Simulation summary

Crystal; Space group; Theory; Result
Mg2Ni3Ir; P63/mmc, No. 194; r2SCAN meta-GGA; "EFG V_zz (Ir) -10.2 ×10²¹ V/m²; η of the EFG at Ir 0.00; magnitude of e²qQ/h at the Ir site 202 MHz; highest Ir NQR frequency 101 MHz"
Ni12IrCu3; P4/mmm, No. 123; r2SCAN meta-GGA; "EFG V_zz (Ir) -2.47 ×10²¹ V/m²; η of the EFG at Ir 0.00; magnitude of e²qQ/h at the Ir site 48.7 MHz; highest Ir NQR frequency 24.4 MHz"
HgNpCl3; P-1; r²SCAN+rVV10; "EFG V_zz (Hg) -5.45 ×10²¹ V/m²; η of the EFG at Hg 0.89; magnitude of e²qQ/h at the Hg site 51.0 MHz; highest Hg NQR frequency 28.7 MHz"
La2IrCu3Sn4; P-4m2, No. 115; r2SCAN meta-GGA; "EFG V_zz (Ir) -10.9 ×10²¹ V/m²; η of the EFG at Ir 0.00"
La8CoIr2; C2/m; r2SCAN meta-GGA; "EFG V_zz (Ir) -34.4 ×10²¹ V/m²; η of the EFG at Ir 0.13"
Pd6Pt2Au3; P-1, No. 2; r2SCAN meta-GGA; "EFG V_zz (Pt) -4.00 ×10²¹ V/m²; η of the EFG at Pt 0.15"
AuHf4N3; P63/mmc, No. 194; r2SCAN meta-GGA; "EFG V_zz (Au) -52.1 ×10²¹ V/m²; η of the EFG at Au 0.00; magnitude of e²qQ/h at the Au site 690 MHz; highest Au NQR frequency 345 MHz"
IrAuSb4; P21/c, No. 14; r2SCAN meta-GGA; "EFG V_zz (Ir) -8.16 ×10²¹ V/m²; η of the EFG at Ir 0.80; magnitude of e²qQ/h at the Ir site 161 MHz; highest Ir NQR frequency 88.6 MHz; EFG V_zz (Au) -4.05 ×10²¹ V/m²; η of the EFG at Au 0.68"